Simulation summary

According to r2SCAN, a Zn atom (bonded to 4 O; 3.11 Å from the defect) at an O vacancy (charge +2; the missing O was bonded to 2 In, 1 Ga and 1 Zn; nearest metals Zn at 2.5 Å, In at 2.5 Å, Ga at 2.7 Å, In at 2.8 Å and Zn at 3.1 Å) in amorphous InGaZnO4 (remark: such values missed their lab check; a learned potential made the glass) has a quadrupole coupling C_Q of ⁶⁷Zn of 23.0 MHz and a field-gradient asymmetry η of 0.38.